Computed values

crystal  space group  system  functional  result
monoclinic V2WO8  P2_1/c  -  r2SCAN+U  shear elastic modulus 41 GPa; modulus of elasticity 92 GPa
OF  C2  -  hybrid DFT (HSE06)  theoretical band gap Eg 5.12 eV
Pb2TiO6  P42/mnm  (213) surface  r2SCAN+U  surface energy per unit area 1.16 J/m²
orthorhombic PtSi2 (101) surface  Pnnm  -  DFT (r2SCAN)  WF 4.70 eV
CoNi2Si6  Cmcm  (101) surface, no spin  DFT (PBEsol)  surface energy per unit area 1.65 J/m²
trigonal MgBr2 (0001) surface  P-3m1  -  r2SCAN+rVV10  surface energy per unit area 0.10 J/m²
Y4Si3H4Br4F10  P-1  (001) surface  DFT (r2SCAN)  surface energy per unit area 0.02 J/m²
NiRhIn2  Fm-3m  -  DFT (PBEsol)  bulk modulus K 156 GPa
cubic Cs3TlI4  Im-3m  -  r2SCAN+rVV10  crystallographic density Dx 5.20 g/cc; energy above the convex hull of competing phases 22 meV/atom; cohesive energy 2.81 eV/atom
monoclinic Sr5Mg4NiMn6Pt4O30  C2/m  -  DFT (r2SCAN)  crystallographic density Dx 5.48 g/cc; energy above the convex hull of competing phases 23 meV/atom; cohesive energy 5.04 eV/atom
rhombohedral YMgO2F  R3m  temperature: 300, mass of: Mg, mass: 89.0  Boltzmann equation in r2SCAN, with Mg's mass set to 89  relative coherence contribution to the lattice thermal conductivity at 300 K (BTE, r2SCAN, one element's mass changed) 2.00 %; relative weight of four-phonon processes in the scattering of heat-conducting phonons at 300 K after changing the mass of one atomic species (r2SCAN Boltzmann transport) 5.0 %; mean free path Λ50 at which the normalized cumulative κ_lat reaches 0.5 (r²SCAN BTE, one element's mass modified, T = 300 K) 80.8 nm; lattice thermal conductivity along the a axis at 300 K from the Boltzmann transport equation in r2SCAN with the atomic mass of one element changed 14.20 W/mK; b-axis lattice thermal conductivity at 300 K (BTE, r2SCAN) with the atomic mass of one element changed 14.20 W/mK; phonon thermal conductivity in the c direction at 300 K from the BTE with r2SCAN force constants and one element assigned a different mass 14.25 W/mK
orthorhombic Cs2(NO3)I  Pnma  -  DFT (r2SCAN)  crystallographic density Dx 3.99 g/cc; energy above the convex hull of competing phases 19 meV/atom; cohesive energy 3.53 eV/atom